Relaxed structures from a DFT study of Ni substituting for Sc at the Σ3 (112)[1-10] symmetric tilt grain boundary in L12 Al3Sc

They can include metastable forms and reference structures, such as a clean host or a free molecule. Learned potentials proposed many of the starting structures, and made any amorphous part.

A slab (Al180NiSc59, net moment 1.2 μB), relaxed in r2SCAN with the first 40 atoms held:
240
Lattice="11.5587 7.0782 0 -11.5587 7.0782 0 0 0 37.88" pbc="T T F"
Sc -2.837 4.815 17.928
Sc 2.929 4.818 17.918
Sc -2.837 11.892 17.928
Sc 2.929 11.896 17.918
Al -5.735 4.847 17.97
Al 0.047 4.75 18.023
Al 5.824 4.847 17.97
Al 0.047 11.828 18.023
Al -9.948 7.14 18.99
Al -1.516 7.138 18.99
Al 1.611 7.14 18.99
Al 10.043 7.139 18.99
Al -7.164 7.185 18.992
Al -4.304 7.18 18.992
Al 4.395 7.185 18.992
Al 7.255 7.18 18.992
Sc 0.047 2.251 20.009
Sc 0.047 9.329 20.009
Al -7.126 4.617 20.231
Al -4.346 4.615 20.234
Al 4.433 4.617 20.231
Al 7.213 4.615 20.234
Al -1.445 4.704 20.295
Al 1.534 4.707 20.292
Al -1.445 11.782 20.295
Al 1.534 11.785 20.292
Sc -2.911 2.212 20.728
Sc 2.998 2.212 20.741
Al -5.736 9.197 20.747
Al 5.823 9.198 20.747
Sc -2.911 9.29 20.728
Sc 2.998 9.29 20.741
Al -7.139 6.947 21.748
Al 4.42 6.946 21.748
Al -10.132 7.026 21.709
Al -1.352 7.026 21.714
Al 1.427 7.026 21.709
Al 10.207 7.026 21.714
Al -4.331 6.947 21.751
Al 7.228 6.947 21.751
Al 9.043 7.138 6.501
Al -2.907 7.194 6.469
Al 0.178 0.557 6.587
Al -0.174 6.78 6.724
Al 6.066 7.272 6.666
Al -5.75 7.387 6.665
Al 4.314 9.35 7.144
Al 1.478 9.334 7.23
Al -1.432 9.377 7.236
Al -4.178 9.482 7.206
Al 7.507 9.514 7.216
Al -7.356 9.552 7.178
Al -1.382 2.562 7.303
Al 1.395 2.763 7.266
Sc -0.034 11.994 7.546
Al -5.682 4.833 7.881
Al 5.765 4.824 7.901
Sc 2.924 4.901 8.023
Sc 2.998 11.794 7.99
Sc -2.753 4.848 8.063
Sc -2.942 11.868 8.088
Ni 0.073 4.894 8.304
Al -10.016 7.184 8.829
Al -7.217 7.188 8.9
Al -4.23 7.178 8.936
Al 1.41 7.152 8.925
Al 4.357 7.19 8.913
Al 10.172 7.203 8.937
Al -1.409 7.18 9.02
Al 7.362 7.224 8.991
Al 2.935 2.481 9.713
Sc -5.727 9.546 9.736
Al 2.927 9.51 9.733
Sc 5.834 9.546 9.731
Al -2.821 2.477 9.778
Sc 0.064 2.48 9.819
Al -2.839 9.531 9.773
Sc 0.042 9.56 9.788
Al -7.183 4.831 10.531
Al -4.281 4.837 10.546
Al -1.338 4.86 10.547
Al 1.455 4.865 10.513
Al 4.369 4.853 10.546
Al -1.37 11.942 10.512
Al 1.47 11.939 10.469
Al 7.262 4.842 10.579
Al 0.062 0.117 11.417
Sc -8.625 7.208 11.423
Al -5.743 7.193 11.403
Sc 2.93 7.204 11.448
Al 5.82 7.2 11.41
Sc -2.853 7.192 11.471
Al 0.048 7.218 11.464
Sc 8.728 7.198 11.472
Al -1.391 2.483 12.292
Al 1.5 2.489 12.276
Al -7.172 9.558 12.257
Al -4.298 9.555 12.275
Al -1.401 9.562 12.285
Al 1.496 9.567 12.266
Al 4.391 9.554 12.265
Al 7.267 9.554 12.271
Sc -5.732 4.847 13.067
Al -2.834 4.826 13.084
Sc 0.052 4.843 13.088
Al 2.931 4.837 13.075
Sc 5.824 4.85 13.075
Al -2.837 11.906 13.083
Sc 0.052 11.923 13.061
Al 2.934 11.911 13.055
Al -10.064 7.208 13.94
Al -7.188 7.216 13.92
Al -4.287 7.215 13.936
Al 1.491 7.214 13.949
Al 4.373 7.219 13.93
Al 7.277 7.217 13.938
Al -1.397 7.21 13.959
Al 10.17 7.21 13.952
Sc -2.848 2.48 14.841
Al 0.048 2.475 14.819
Sc 2.942 2.484 14.834
Al -5.735 9.574 14.799
Sc -2.852 9.558 14.845
Al 0.044 9.559 14.814
Sc 2.942 9.563 14.832
Al 5.826 9.576 14.8
Al -7.181 4.872 15.541
Al 4.379 4.871 15.545
Al 1.481 11.929 15.55
Al -1.389 4.848 15.563
Al 1.48 4.85 15.558
Al -4.286 4.867 15.551
Al 7.274 4.869 15.551
Al -1.387 11.927 15.556
Sc -5.735 7.223 16.407
Sc 5.825 7.224 16.41
Sc 0.048 0.113 16.482
Al -8.609 7.217 16.452
Al -2.86 7.216 16.465
Sc 0.046 7.194 16.483
Al 2.951 7.22 16.459
Al 8.701 7.215 16.462
Al -1.45 2.394 17.456
Al 1.545 2.395 17.452
Al -1.451 9.473 17.456
Al 1.545 9.475 17.453
Al -7.156 9.506 17.556
Al -4.309 9.503 17.568
Al 4.403 9.507 17.559
Al 7.25 9.504 17.573
Al -2.857 4.576 22.625
Al 2.944 4.574 22.623
Al -2.857 11.655 22.625
Al 2.944 11.652 22.624
Sc -5.739 4.563 22.656
Sc 0.046 4.615 22.651
Sc 5.819 4.563 22.656
Sc 0.046 11.694 22.651
Al -1.382 2.222 23.289
Al 1.465 2.219 23.291
Al -4.29 9.28 23.35
Al -1.382 9.3 23.288
Al 1.465 9.298 23.291
Al 7.269 9.28 23.35
Al -7.175 9.28 23.355
Al 4.383 9.281 23.356
Sc -8.63 6.974 24.237
Al -5.73 6.965 24.233
Al 0.036 6.984 24.223
Sc 2.929 6.974 24.237
Al 5.828 6.965 24.233
Al 0.036 14.063 24.223
Sc -2.843 6.971 24.262
Sc 8.715 6.971 24.262
Al -7.177 4.61 25.11
Al -4.293 4.61 25.101
Al -1.399 4.611 25.089
Al 1.488 4.612 25.1
Al 4.382 4.61 25.11
Al 7.265 4.61 25.101
Al -1.399 11.689 25.089
Al 1.488 11.69 25.101
Al -2.841 2.234 25.895
Sc 0.035 2.249 25.861
Al 2.933 2.243 25.914
Sc -5.723 9.32 25.879
Al -2.841 9.313 25.895
Sc 0.035 9.327 25.861
Al 2.933 9.321 25.914
Sc 5.836 9.32 25.879
Al -10.111 6.968 26.728
Al -7.139 6.963 26.731
Al 1.448 6.968 26.729
Al 4.419 6.963 26.731
Al -4.29 6.959 26.797
Al -1.398 6.962 26.791
Al 7.269 6.959 26.797
Al 10.16 6.962 26.791
Sc -2.843 4.563 27.541
Sc -2.843 11.641 27.541
Al -5.717 4.586 27.649
Al 0.029 4.587 27.639
Sc 2.933 4.627 27.608
Al 5.842 4.586 27.65
Al 0.028 11.665 27.64
Sc 2.933 11.706 27.609
Al 1.449 2.274 28.44
Al -7.138 9.352 28.442
Al 1.449 9.351 28.44
Al 4.42 9.352 28.442
Al -1.379 2.226 28.45
Al -4.306 9.302 28.455
Al -1.379 9.305 28.45
Al 7.253 9.302 28.455
Al -8.625 7.114 28.99
Al 2.934 7.112 28.992
Al -2.844 6.848 29.329
Al 8.715 6.848 29.329
Sc -5.774 6.953 29.366
Sc 0.089 6.952 29.363
Sc 5.785 6.953 29.366
Sc 0.09 14.03 29.363
Al -7.056 4.489 30.185
Al -4.26 4.541 30.177
Al -1.425 4.542 30.18
Al 1.367 4.492 30.178
Al 4.501 4.491 30.185
Al 7.298 4.541 30.177
Al -1.426 11.62 30.18
Al 1.365 11.569 30.178
Sc -2.84 2.107 30.911
Sc 2.938 2.115 30.923
Al 0.013 2.339 30.922
Sc -2.841 9.185 30.911
Sc 2.938 9.194 30.923
Al -5.701 9.417 30.928
Al 0.013 9.417 30.923
Al 5.858 9.416 30.928
Al -8.631 6.218 31.401
Al 2.927 6.219 31.405

A slab (Al180NiSc59, net moment 0.8 μB), relaxed in r2SCAN with the first 40 atoms held:
240
Lattice="11.5587 7.0782 0 -11.5587 7.0782 0 0 0 37.88" pbc="T T F"
Sc -2.837 4.815 17.928
Sc 2.929 4.818 17.918
Sc -2.837 11.892 17.928
Sc 2.929 11.896 17.918
Al -5.735 4.847 17.97
Al 0.047 4.75 18.023
Al 5.824 4.847 17.97
Al 0.047 11.828 18.023
Al -9.948 7.14 18.99
Al -1.516 7.138 18.99
Al 1.611 7.14 18.99
Al 10.043 7.139 18.99
Al -7.164 7.185 18.992
Al -4.304 7.18 18.992
Al 4.395 7.185 18.992
Al 7.255 7.18 18.992
Sc 0.047 2.251 20.009
Sc 0.047 9.329 20.009
Al -7.126 4.617 20.231
Al -4.346 4.615 20.234
Al 4.433 4.617 20.231
Al 7.213 4.615 20.234
Al -1.445 4.704 20.295
Al 1.534 4.707 20.292
Al -1.445 11.782 20.295
Al 1.534 11.785 20.292
Sc -2.911 2.212 20.728
Sc 2.998 2.212 20.741
Al -5.736 9.197 20.747
Al 5.823 9.198 20.747
Sc -2.911 9.29 20.728
Sc 2.998 9.29 20.741
Al -7.139 6.947 21.748
Al 4.42 6.946 21.748
Al -10.132 7.026 21.709
Al -1.352 7.026 21.714
Al 1.427 7.026 21.709
Al 10.207 7.026 21.714
Al -4.331 6.947 21.751
Al 7.228 6.947 21.751
Al -2.561 7.114 6.483
Al 8.998 7.114 6.483
Al 0.109 0.629 6.585
Al 0.108 7.707 6.584
Al -5.497 7.109 6.699
Al 6.062 7.109 6.699
Al 1.718 2.564 7.125
Al 1.718 9.643 7.125
Al -1.658 2.513 7.182
Al -7.132 9.4 7.236
Al 4.426 9.4 7.236
Al -1.658 9.592 7.182
Al -4.277 9.435 7.282
Al 7.281 9.435 7.282
Sc -0.049 4.976 7.476
Sc -0.049 12.054 7.476
Al -5.76 4.739 7.983
Al 5.798 4.739 7.982
Sc 3.022 4.819 8.02
Sc 3.022 11.898 8.019
Sc -2.984 4.816 8.106
Sc -2.985 11.894 8.106
Al -10.012 7.201 8.794
Al 1.546 7.201 8.794
Al -7.166 7.206 8.936
Al -1.417 7.204 8.917
Al 4.393 7.206 8.936
Al 10.142 7.204 8.917
Al -4.237 7.224 9.043
Al 7.322 7.224 9.043
Sc 0.057 2.498 9.683
Al 2.95 2.456 9.707
Al 2.95 9.534 9.707
Sc 0.057 9.576 9.683
Al -2.844 2.459 9.78
Sc -5.725 9.546 9.846
Al -2.845 9.538 9.78
Sc 5.834 9.546 9.846
Al -1.358 4.869 10.49
Al 1.458 4.877 10.46
Al -1.358 11.948 10.49
Al 1.458 11.955 10.46
Al -7.194 4.842 10.57
Al -4.292 4.839 10.613
Al 4.364 4.842 10.57
Al 7.266 4.839 10.613
Al 0.062 0.139 11.38
Sc -8.629 7.207 11.43
Al 0.062 7.218 11.38
Sc 2.93 7.207 11.429
Al -5.74 7.195 11.454
Sc -2.832 7.193 11.476
Al 5.819 7.195 11.454
Sc 8.727 7.193 11.476
Al 1.485 2.496 12.232
Al 1.485 9.574 12.232
Al -1.378 2.487 12.254
Al -7.184 9.548 12.297
Al -4.282 9.548 12.312
Al 4.374 9.548 12.297
Al 7.276 9.548 12.312
Al -1.378 9.565 12.254
Sc -5.737 4.84 13.09
Al -2.827 4.826 13.088
Al 2.92 4.835 13.066
Sc 5.822 4.84 13.09
Sc 0.05 4.855 13.052
Al -2.827 11.904 13.088
Sc 0.05 11.933 13.053
Al 2.92 11.913 13.066
Al -10.071 7.218 13.93
Al -7.194 7.213 13.938
Al -1.385 7.216 13.943
Al 1.487 7.218 13.929
Al 4.364 7.213 13.937
Al 10.174 7.216 13.943
Al -4.278 7.213 13.951
Al 7.281 7.213 13.951
Sc -2.842 2.479 14.847
Al 0.047 2.481 14.799
Sc 2.936 2.484 14.834
Al -5.735 9.572 14.821
Sc -2.842 9.557 14.847
Al 0.047 9.559 14.799
Sc 2.936 9.562 14.834
Al 5.824 9.572 14.82
Al -7.186 4.87 15.548
Al 1.477 4.853 15.547
Al 4.373 4.87 15.548
Al 1.477 11.931 15.547
Al -1.383 4.849 15.555
Al -4.281 4.867 15.556
Al 7.277 4.867 15.556
Al -1.384 11.928 15.555
Sc -5.735 7.219 16.415
Sc 5.824 7.219 16.415
Sc 0.046 0.117 16.475
Al -8.611 7.219 16.455
Al -2.857 7.215 16.464
Sc 0.047 7.195 16.475
Al 2.948 7.219 16.454
Al 8.702 7.215 16.465
Al -1.448 2.395 17.455
Al 1.543 2.396 17.451
Al -1.449 9.473 17.455
Al 1.545 9.474 17.451
Al -7.156 9.506 17.56
Al -4.309 9.503 17.575
Al 4.403 9.507 17.56
Al 7.25 9.504 17.575
Al -2.857 4.575 22.631
Al 2.94 4.576 22.623
Al -2.857 11.661 22.619
Sc 0.049 11.694 22.649
Al 2.947 11.654 22.622
Sc -5.736 4.564 22.663
Sc 0.043 4.616 22.658
Sc 5.816 4.564 22.652
Al -1.385 2.226 23.297
Al 1.463 2.22 23.294
Al -7.18 9.279 23.349
Al -4.294 9.276 23.337
Al -1.378 9.297 23.275
Al 1.469 9.297 23.284
Al 4.384 9.283 23.358
Al 7.27 9.284 23.358
Sc -8.629 6.974 24.238
Al -5.731 6.959 24.234
Al 0.036 6.979 24.224
Sc 2.928 6.975 24.238
Al 5.827 6.971 24.23
Al 0.037 14.068 24.22
Sc -2.844 6.964 24.266
Sc 8.715 6.98 24.266
Al -7.18 4.607 25.122
Al -4.288 4.608 25.124
Al -1.405 4.609 25.112
Al 1.489 4.611 25.113
Al 4.375 4.612 25.108
Al 7.261 4.619 25.079
Al -1.395 11.697 25.067
Al 1.494 11.69 25.096
Sc -5.729 9.319 25.848
Sc 0.039 9.327 25.829
Al -2.842 2.248 25.925
Al 2.935 2.24 25.926
Sc 0.036 2.252 25.872
Al -2.843 9.314 25.858
Al 2.93 9.319 25.926
Sc 5.834 9.323 25.89
Al -10.113 6.968 26.728
Al -7.14 6.953 26.724
Al 1.447 6.96 26.722
Al 4.421 6.963 26.73
Al -4.292 6.965 26.813
Al -1.399 6.97 26.809
Al 7.27 6.97 26.797
Al 10.159 6.973 26.792
Sc -2.843 11.653 27.484
Sc -2.843 4.605 27.61
Sc 2.956 4.62 27.638
Al 5.849 4.589 27.616
Al 0.022 11.668 27.606
Sc 2.909 11.697 27.638
Al -5.725 4.583 27.671
Al 0.037 4.583 27.662
Al -7.098 9.338 28.436
Al -4.304 9.295 28.358
Al -1.384 9.292 28.359
Al 1.404 9.337 28.434
Al -1.367 2.24 28.474
Al 1.459 2.274 28.463
Al 7.24 9.315 28.479
Al 4.41 9.353 28.465
Al -8.623 7.121 28.972
Al 2.932 7.121 28.971
Al 8.714 6.849 29.335
Sc -5.802 6.92 29.362
Sc 0.117 6.918 29.355
Sc 5.777 6.934 29.368
Sc 0.095 14.012 29.366
Al -2.84 7.057 29.527
Al 7.328 4.534 30.093
Al -1.458 11.609 30.088
Al 4.631 4.418 30.211
Al -7.082 4.461 30.21
Al 1.39 4.463 30.206
Al -4.276 4.553 30.229
Al -1.408 4.556 30.229
Ni -2.846 9.614 30.177
Al 1.237 11.496 30.204
Sc -2.841 2.119 30.925
Sc 3.038 2.079 30.922
Al 0.041 2.315 30.939
Sc 2.837 9.159 30.921
Al -5.441 9.321 30.893
Al -0.246 9.32 30.886
Al 5.83 9.392 30.943
Al -8.738 6.165 31.354
Al 3.039 6.166 31.352

A slab (Al180NiSc59, net moment 0.1 μB), relaxed in r2SCAN with the first 40 atoms held:
240
Lattice="11.5587 7.0782 0 -11.5587 7.0782 0 0 0 37.88" pbc="T T F"
Sc -2.837 4.815 17.928
Sc 2.929 4.818 17.918
Sc -2.837 11.892 17.928
Sc 2.929 11.896 17.918
Al -5.735 4.847 17.97
Al 0.047 4.75 18.023
Al 5.824 4.847 17.97
Al 0.047 11.828 18.023
Al -9.948 7.14 18.99
Al -1.516 7.138 18.99
Al 1.611 7.14 18.99
Al 10.043 7.139 18.99
Al -7.164 7.185 18.992
Al -4.304 7.18 18.992
Al 4.395 7.185 18.992
Al 7.255 7.18 18.992
Sc 0.047 2.251 20.009
Sc 0.047 9.329 20.009
Al -7.126 4.617 20.231
Al -4.346 4.615 20.234
Al 4.433 4.617 20.231
Al 7.213 4.615 20.234
Al -1.445 4.704 20.295
Al 1.534 4.707 20.292
Al -1.445 11.782 20.295
Al 1.534 11.785 20.292
Sc -2.911 2.212 20.728
Sc 2.998 2.212 20.741
Al -5.736 9.197 20.747
Al 5.823 9.198 20.747
Sc -2.911 9.29 20.728
Sc 2.998 9.29 20.741
Al -7.139 6.947 21.748
Al 4.42 6.946 21.748
Al -10.132 7.026 21.709
Al -1.352 7.026 21.714
Al 1.427 7.026 21.709
Al 10.207 7.026 21.714
Al -4.331 6.947 21.751
Al 7.228 6.947 21.751
Al -2.52 7.155 6.45
Al 8.896 7.173 6.538
Al -5.257 6.895 6.601
Al 0.127 7.595 6.598
Al 2.977 3.899 6.742
Al 6.135 7.12 6.704
Al -6.928 9.013 6.972
Al 1.189 2.02 7.083
Al 1.651 9.665 7.121
Al -1.521 2.423 7.234
Al 4.42 9.373 7.206
Al -1.569 9.621 7.177
Al -4.219 9.33 7.264
Al 7.35 9.469 7.276
Sc -0.085 12.18 7.434
Sc 0.309 4.784 7.636
Al 5.331 4.684 7.834
Al -5.737 4.684 7.985
Sc -3.135 11.902 8.039
Sc 3.028 11.896 8.004
Sc -2.93 4.832 8.068
Ni 3.02 5.212 8.778
Al -10.055 7.138 8.826
Al 1.602 7.196 8.78
Al -7.132 7.163 8.905
Al -1.363 7.158 8.904
Al 4.411 7.179 8.875
Al 10.105 7.199 8.944
Al -4.213 7.204 9.037
Al 7.323 7.255 9.066
Al 2.907 2.629 9.37
Al 2.956 9.523 9.668
Sc 0.062 9.562 9.694
Sc 0.022 2.423 9.812
Al -2.833 2.466 9.787
Sc -5.709 9.535 9.792
Al -2.843 9.545 9.755
Sc 5.842 9.547 9.846
Al 1.452 4.834 10.539
Al -1.338 4.853 10.497
Al -1.385 11.943 10.457
Al 1.452 11.947 10.451
Al -7.192 4.841 10.559
Al -4.278 4.839 10.59
Al 4.414 4.826 10.63
Al 7.258 4.835 10.617
Al 0.051 0.115 11.416
Al -5.744 7.207 11.423
Al 0.068 7.207 11.385
Sc 2.944 7.197 11.407
Sc -8.634 7.261 11.363
Sc -2.819 7.188 11.461
Al 5.824 7.199 11.46
Sc 8.721 7.196 11.504
Al -1.383 9.561 12.243
Al 1.492 9.565 12.229
Al -1.394 2.482 12.3
Al 1.492 2.501 12.256
Al -4.279 9.545 12.292
Al -7.173 9.562 12.269
Al 4.37 9.554 12.288
Al 7.273 9.556 12.317
Sc 0.045 11.921 13.046
Al 2.918 11.926 13.043
Al -2.831 4.832 13.093
Al 2.925 4.839 13.079
Sc 5.83 4.844 13.103
Sc -5.738 4.852 13.075
Sc 0.048 4.853 13.075
Al -2.83 11.897 13.083
Al -10.067 7.213 13.922
Al -7.197 7.218 13.914
Al -4.279 7.215 13.941
Al -1.385 7.216 13.94
Al 1.494 7.218 13.931
Al 4.36 7.218 13.939
Al 7.278 7.214 13.96
Al 10.174 7.206 13.96
Al 0.051 2.478 14.809
Sc 2.941 2.483 14.829
Al -5.734 9.566 14.799
Sc -2.84 9.555 14.838
Al 0.048 9.558 14.796
Sc 2.932 9.568 14.829
Al 5.818 9.578 14.819
Sc -2.848 2.479 14.858
Al -7.19 4.875 15.538
Al 1.479 11.933 15.543
Al -4.287 4.872 15.553
Al -1.386 4.852 15.559
Al 1.479 4.853 15.552
Al 4.375 4.869 15.552
Al 7.277 4.861 15.559
Al -1.381 11.923 15.556
Al -8.613 7.217 16.448
Sc -5.738 7.221 16.409
Sc 5.824 7.22 16.417
Sc 0.048 0.114 16.482
Al -2.859 7.216 16.462
Sc 0.046 7.195 16.476
Al 2.946 7.221 16.452
Al 8.702 7.214 16.469
Al 1.543 2.396 17.448
Al 1.544 9.474 17.45
Al -1.451 2.394 17.461
Al -1.451 9.472 17.455
Al -7.157 9.506 17.551
Al -4.309 9.504 17.573
Al 4.401 9.507 17.557
Al 7.246 9.505 17.576
Al -2.857 4.577 22.625
Al 2.944 4.574 22.623
Al -2.857 11.655 22.625
Al 2.944 11.652 22.623
Sc -5.739 4.563 22.656
Sc 0.046 4.616 22.652
Sc 5.819 4.564 22.657
Sc 0.046 11.694 22.651
Al -1.383 2.222 23.289
Al 1.465 2.22 23.291
Al -4.29 9.28 23.35
Al -1.382 9.3 23.288
Al 1.465 9.298 23.291
Al 7.269 9.28 23.35
Al -7.175 9.281 23.356
Al 4.383 9.281 23.356
Sc -8.63 6.974 24.237
Al -5.73 6.966 24.233
Al 0.036 6.985 24.223
Sc 2.929 6.974 24.237
Al 5.829 6.966 24.233
Al 0.036 14.063 24.223
Sc -2.843 6.971 24.262
Sc 8.715 6.971 24.262
Al -7.177 4.61 25.11
Al -4.293 4.611 25.101
Al -1.399 4.612 25.09
Al 1.488 4.613 25.101
Al 4.382 4.61 25.111
Al 7.265 4.611 25.101
Al -1.399 11.69 25.09
Al 1.488 11.691 25.101
Al -2.841 2.235 25.895
Sc 0.035 2.25 25.861
Al 2.933 2.243 25.914
Sc -5.723 9.32 25.879
Al -2.841 9.313 25.895
Sc 0.035 9.328 25.861
Al 2.933 9.322 25.914
Sc 5.836 9.32 25.879
Al -10.111 6.968 26.728
Al -7.14 6.963 26.731
Al 1.448 6.968 26.729
Al 4.419 6.963 26.732
Al -4.29 6.959 26.797
Al -1.398 6.962 26.791
Al 7.269 6.959 26.797
Al 10.16 6.962 26.791
Sc -2.843 4.563 27.541
Sc -2.843 11.641 27.541
Al -5.717 4.586 27.65
Al 0.029 4.588 27.639
Sc 2.933 4.628 27.608
Al 5.842 4.586 27.65
Al 0.029 11.666 27.64
Sc 2.933 11.706 27.608
Al 1.449 2.274 28.44
Al -7.139 9.353 28.442
Al 1.449 9.352 28.44
Al 4.42 9.352 28.442
Al -1.379 2.227 28.45
Al -4.306 9.303 28.455
Al -1.379 9.305 28.45
Al 7.253 9.303 28.456
Al -8.625 7.114 28.991
Al 2.934 7.113 28.992
Al -2.844 6.848 29.33
Al 8.715 6.848 29.329
Sc -5.774 6.954 29.366
Sc 0.089 6.953 29.363
Sc 5.785 6.954 29.366
Sc 0.089 14.031 29.363
Al -7.057 4.491 30.185
Al -4.261 4.542 30.177
Al -1.426 4.542 30.18
Al 1.366 4.493 30.178
Al 4.501 4.491 30.185
Al 7.298 4.542 30.177
Al -1.425 11.621 30.18
Al 1.366 11.571 30.178
Sc -2.84 2.107 30.911
Sc 2.938 2.116 30.923
Al 0.013 2.34 30.923
Sc -2.84 9.186 30.911
Sc 2.938 9.194 30.923
Al -5.701 9.417 30.928
Al 0.013 9.418 30.922
Al 5.858 9.417 30.928
Al -8.631 6.219 31.403
Al 2.927 6.219 31.404
